{"formula": "CdP3", "sg": "#59", "xc": "r²SCAN", "enthalpy of formation [eV/atom]": -0.09}
{"formula": "K4Ge2O19B8H2", "sg": "#15", "xc": "r²SCAN", "enthalpy of formation [eV/atom]": -2.32}
{"formula": "MnPd8Cu2", "sg": "C2/m", "xc": "r²SCAN", "enthalpy of formation [eV/atom]": -0.17}
{"formula": "RuNi3Sc2", "sg": "#194", "xc": "r²SCAN", "enthalpy of formation [eV/atom]": -0.46}
{"formula": "Al2FeCr", "sg": "#225", "xc": "r²SCAN", "enthalpy of formation [eV/atom]": -0.19}
{"formula": "TiTeSe4", "sg": "#10", "xc": "r²SCAN+rVV10", "enthalpy of formation [eV/atom]": -0.63}
{"formula": "Ti5Si2Bi", "sg": "#140", "xc": "r²SCAN", "enthalpy of formation [eV/atom]": -0.60}
{"formula": "Sn2Al2Ra", "sg": "#139", "xc": "r²SCAN", "enthalpy of formation [eV/atom]": -0.30}
{"formula": "Y2PtZn", "sg": "Amm2", "xc": "r²SCAN", "enthalpy of formation [eV/atom]": -0.87}
{"formula": "SnSb2O3Br2", "sg": "P21/m", "xc": "r²SCAN+rVV10", "enthalpy of formation [eV/atom]": -1.19}
{"formula": "LiO2", "sg": "Pbca", "xc": "r²SCAN", "enthalpy of formation [eV/atom]": -0.95}
{"formula": "InZnAu6", "sg": "#123", "xc": "r²SCAN", "enthalpy of formation [eV/atom]": -0.11}
{"formula": "RuTl3K3O8", "sg": "#12", "xc": "r²SCAN", "enthalpy of formation [eV/atom]": -1.19}
{"formula": "RuW3Ta4", "sg": "#47", "xc": "r²SCAN", "enthalpy of formation [eV/atom]": -0.23}
{"formula": "ordered AmZr0.5Ti0.5O3", "sg": "#87", "xc": "r²SCAN+U", "enthalpy of formation [eV/atom]": -3.41}
{"formula": "YZn3Si", "sg": "I4mm", "xc": "r²SCAN", "enthalpy of formation [eV/atom]": -0.47}